OH-terminated a-InGaZnO4 (rearranged) after substitution of F for 1.7 OH per nm², A = 1.16 nm² per surface cell | r²SCAN+rVV10 (remark: from a provisional projection; one patch of a glass that a learned potential made) | bond-averaged F-Ga ICOHP for added F atoms with Ga coordination number 1 -6.81 eV | mean BO(F–Ga) by ICOBI, added F bonded to 1 Ga 0.64